Simulation summary

H-saturated Si(100)-2×1 (two H per dimer, one on each Si), band of the antisymmetric Si-O stretch of O bonded to C and Si (mixed with the skeletal bend at Si bonded to C, two O and Si; one mode per cell) at the reacting site after the step Si-H* + Si(nPr)(OMe)3 → Si-Si(nPr)(OMe)2* + MeOH, slab model with a cell area of 1.2 nm² / rev-vdW-DF2 (remark: the product may have lower forms) / harmonic wavenumber 783 cm-1
the reaction MoO2Br* → MoO2* + Br* on Si-terminated Mo3Si(110) / optB88-vdW//rev-vdW-DF2 (remark: the same calculation in rev-vdW-DF2 missed its lab check) / energy barrier for the surface reaction from the adsorbed initial state 0.75 eV
wurtzite ZnO, diffusion of interstitial lithium, path: the lowest for long-range travel along one line, charge +1 / r2SCAN (remark: a rival form or path lies close; not checked against measurements) / diffusion barrier at -1.5% volume change under isotropic (hydrostatic) strain 0.636 eV / diffusion barrier at +1.5% volume change under isotropic (hydrostatic) strain 0.604 eV / activation energy for migration under -2% biaxial strain in the (001) plane 0.720 eV / activation energy for migration under +2% biaxial strain in the (001) plane 0.520 eV / Em under [100] uniaxial stress at -1% strain 0.633 eV / Em under [100] uniaxial stress at +1% strain 0.606 eV
Gd–Si co-doped polar o-phase Hf₀.₅Zr₀.₅O₂ (Pca2_1) with Gd on 6.25% and Si on 3.12% of cation sites, compensated by vacancies on 1.56% of O sites, no applied stress, one quasirandom Zr₁₅Hf₁₄Gd₂SiO₆₃ supercell, single-domain homogeneous reversal by way of the T phase (P4_2/nmc) / PBEsol (remark: not checked against measurements) / energy barrier to polarisation reversal, ΔEb 42.1 meV per formula unit / reaction energy of polarization switching, E_final − E_initial, without dopant rearrangement 29.7 meV per formula unit / Ps along c (ΔP/2) 44.5 μC/cm2
OH-terminated amorphous SiO₂ (4.1 OH nm⁻²), reaction O-H* + Hf(NMe2)4 → O-Hf(NMe2)3* + HNMe2 (Hf(NMe2)4 = tetrakis(dimethylamido)hafnium) at a full inhibitor layer of CF3COOH (bound by CF3COOH + OH* → C2O2F3* + H2O; 3.4 per nm²), less one molecule per cell,, 1.45 nm² periodic slab model / HSE06-D3(BJ)//r2SCAN+rVV10 (remark: not checked against measurements; from a constrained structure, not a true saddle; one patch of a glass that a learned potential made; the slab has a lower form) / TS energy relative to separated reactants -0.04 eV / energy barrier with respect to the adsorbed state 0.64 eV
gas-phase dissociation SnMeI3 → SnI3 + CH3 / PBE0-D3(BJ)//ωB97X-D3(BJ) (remark: not checked against measurements) / BDE(0 K) 2.51 eV
Si dangling bond bonded to two C atoms and one N atom near the interface between nitrided SiO$_{2}$ and 4H-SiC(11-20), 0.6 Å into the 4H-SiC from interface 2, total charge -1, reaction: Si-H → H in one of that atom's back bonds / r2SCAN + transition-state theory with a kT/h prefactor (remark: one path at one site in one model; the bonds that change differ from those named; the same calculation in HSE06 missed its lab check) / log10 of the ZPE-corrected reverse rate constant in s⁻¹ at 125 °C 10.7 / log10 of the ZPE-corrected reverse rate constant in s⁻¹ at 400 °C 11.8
P21/c monoclinic Hf₀.₅Zr₀.₅O₂ with cation-site Sc (6.25%) and anion-site F (3.12%), zero external stress, random alloy modelled by one Hf₁₅Zr₁₅Sc₂O₆₂F₂ SQS / LDA (remark: not checked against measurements) / total energy relative to the ferroelectric orthorhombic phase (Pca21) -42.4 meV per formula unit
cubic NiAl (space group No. 221), [011]-oriented step edge on the aluminum-terminated (100) face, unreconstructed, one layer high, from the vicinal (3 -1 1) surface with terraces 6.1 Å wide, third lowest-energy edge termination in PBEsol at midway chemical potentials, whose least coordinated atom is Al with 4 neighbours, with 1 more Al atom per period than the crystal and its terraces would have, for the Ni atom with 11 neighbours within 2.98 Å / PBEsol / outward displacement from the bulk position normal to the vicinal surface 0.00 angstrom / mean bond strain with respect to the bulk crystal -0.8 % / occupied d-band center relative to the Fermi level -2.52 eV
amorphous InGaZnO₄ cooled from the melt at 270 K/ps, O atom (neighbours Ga at 1.83 Å (which has 4 O), Zn at 2.07 Å (4 O), Zn at 2.07 Å (3 O), In at 2.14 Å (6 O); 3.06 Å from the defect) at an O vacancy (charge +2; the missing O was bonded to 1 In, 1 Ga and 1 Zn; nearest metals Zn at 2.1 Å, In at 2.5 Å, Ga at 3.0 Å, Ga at 3.1 Å and Ga at 3.5 Å) / r2SCAN (remark: not checked against measurements; a learned potential made the glass; without the cell's charged background, about 0.2 eV higher per unit of positive charge; with the core hole its sign may differ) / ΔEB(O 1s, initial state) with respect to the pristine-film O average 0.39 eV / O 1s binding energy shift without final-state effects, relative to the same atom in the absence of the defect 1.14 eV
a-Si₃N₄ with 4.3 NH₂/nm² and 4.3 NH/nm², RuO4 adsorbed on a full inhibitor layer of HCOOH (bound by HCOOH + NH2* → CHO2* + NH3; 4.3 per nm²), less one molecule per cell,, 1.16 nm² periodic slab model / HSE06-D3(BJ)//r2SCAN+rVV10 (remark: not checked against measurements; one patch of a glass that a learned potential made; the slab has a lower form) / E_ads of the molecule (negative = bound) -0.61 eV
loss of one H atom from adsorbed CH₃CH to the N/Ti-terminated TiN(100) surface, leaving CH₂CH* and H* / r2SCAN+rVV10//rev-vdW-DF2 (remark: not checked against measurements) / energy of reaction with all species adsorbed separately 0.35 eV
the gas-phase dissociative ionization e⁻ + POI → PO + I⁺ + 2 e⁻ / B2GP-PLYP-D3(BJ)//ωB97X-D3(BJ) (remark: not checked against measurements) / Eth (thermochemical, 0 K) 12.55 eV
zinc-blende AlAs (space group F-43m), Au on Al's site / DD-RSH-CAM / highest stable defect charge state 1 e / lowest value of q among the stable charge states -2 e
amorphous indium gallium zinc oxide with an atomic ratio of In:Ga:Zn = 2:1:2, O atom (bonded to 2 In and 1 Ga; 3.41 Å from the defect) at an O vacancy (charge +2; the missing O was bonded to 2 In and 1 Zn; nearest metals In at 2.3 Å, In at 2.4 Å, Zn at 2.8 Å, In at 2.8 Å and In at 3.1 Å) / HSE06 on r2SCAN geometries (remark: such values missed their lab check; a learned potential made the glass) / ¹⁷O quadrupole coupling constant (C_Q) 4.68 MHz
adsorbed layer of Cl atoms on Mo(110), periodic surface cell of 1.12 square nanometres / rev-vdW-DF2 (remark: at best metastable in rev-vdW-DF2; a forced packing, past saturation) / work function at a coverage of 14.3 per nm² 5.72 eV / Bader net charge per adsorbed species (mean) at 14.3/nm² -0.46 e